Computed values

1. Mg3Ag (P63/mmc): r²SCAN average volume per atom 19.8 Å^3/atom
2. ZnGa2Se2S2 (P-421m): r²SCAN crystal density 4.52 g/cm3, decomposition energy (negative if stable) 17 meV atom⁻¹, cohesive energy of the solid 3.40 eV atom⁻¹
3. hexagonal graphite (C): r2SCAN+D4 elastic shear modulus 119 GPa, Young's modulus E 286 GPa; vs lab value: shear modulus 9.7 GPa (graphite, polycrystal, 298 K, isotropic graphite, extrapolated to zero porosity), Young's modulus 979 GPa (graphite, single crystal, whisker, along its axis)
4. HfZrC2 (R-3m): r²SCAN formation energy -1.05 eV atom⁻¹
5. 1T-MnO2 (P-3m1): r2SCAN+rVV10 crystal density 4.64 g/cm3, cohesive energy of the solid 5.04 eV atom⁻¹; vs lab value: MnO2 (phase not stated): cohesive energy 4.5 eV per atom; MnO2 (pyrolusite, P42/mnm): density 5.026 g/cm³ (given as specific gravity)
6. Ba2CuTeO6 (I4/mmm): r2SCAN+U formation energy -2.09 eV atom⁻¹
7. Hf2Pt2AlSb (I-42d): r²SCAN formation energy -1.12 eV atom⁻¹
8. AgHg2InS4 (I-42m), neutral Ag monovacancy, Ag-rich conditions: r2SCAN+rVV10 E_f 0.98 eV
9. Zr3NiO (Cmcm): r²SCAN average volume per atom 16.0 Å^3/atom
10. Ba2O (Ibam): r2SCAN+rVV10 calculated VBM–CBM gap 0.00 eV
11. Be2GaGe2N5 (C2221): r²SCAN average volume per atom 9.6 Å^3/atom
12. Na2SO4 (Fddd): HSE06 calculated VBM–CBM gap 7.26 eV
13. BiW2Se3SBr2Cl (P-1): HSE06 calculated VBM–CBM gap 1.59 eV
14. AlB2-type TiB2 (P6/mmm): r²SCAN crystal density 4.52 g/cm3, cohesive energy of the solid 6.80 eV atom⁻¹, N(E_F) 0.124 per eV per atom; vs lab value: density 4.48 g/cm³ (bulk ceramic), cohesive energy 1860 kJ/mol
15. Li4NiSn4O12 (I212121): r²SCAN K_0 97 GPa
16. CuGaSnS4 (I-4), P on the S site: the study of a defect (r2SCAN, against HSE06's band edges) dopant defect formation energy with E_F at the centre of the gap 1.24 eV
17. VMo6Se8 (P1): r²SCAN average volume per atom 21.0 Å^3/atom
18. Cu3N (Pm-3m): r²SCAN net magnetization 0.00 μ_B/atom
19. Cs2Li2WAs2Se2 (P2/c): r²SCAN crystal density 4.61 g/cm3, cohesive energy of the solid 3.45 eV atom⁻¹
20. CsCuMo3O10 (Pnma): r2SCAN+U elastic shear modulus 18 GPa, Young's modulus E 49 GPa
21. SrLu2S4 (Pnma): HSE06 calculated VBM–CBM gap 2.66 eV
22. Cu2MgAl3PS5 (P-4): r²SCAN net magnetization 0.00 μ_B/atom
23. Ra2MgO2F2 (I4/mmm): r²SCAN formation energy -3.28 eV atom⁻¹
24. TiAu (P4/mmm): r²SCAN crystal density 12.02 g/cm3, cohesive energy of the solid 4.48 eV atom⁻¹, N(E_F) 0.748 per eV per atom
25. beta-ZrSi(010) slab (Cmcm): r²SCAN (remark: on (010), next to Si and Zr, at a higher saddle than the lowest, with the bond at 1.51 Å) E_TS(N2 dissociation, r²SCAN) 0.05 eV
26. Cs2UO4 (I4/mmm), element: O: r²SCAN average O 1s screening shift 1.19 eV
27. C15 HfW2(210) slab: GGA-PBEsol surface energy σ 3.45 J/m^2
28. CaPtGa2 (Cmcm): r²SCAN net magnetization 0.00 μ_B/atom
29. Rb3MnCr4Sb2O14 (P-1): r²SCAN average volume per atom 15.4 Å^3/atom
30. ThPt12(110) slab (Immm): r²SCAN surface energy σ 1.50 J/m^2
31. RuNbO4 (P21/c), (10-3) surface: RPBE DFT-RPBE adsorption energy E_ads of H -0.62 eV
32. PbO (I4/mmm): r²SCAN crystal density 7.47 g/cm3, decomposition energy (negative if stable) 14 meV atom⁻¹, cohesive energy of the solid 4.04 eV atom⁻¹; vs lab value: PbO (phase not stated): density 9.53 g/cm³, cohesive energy 661.5 kJ/mol (298 K)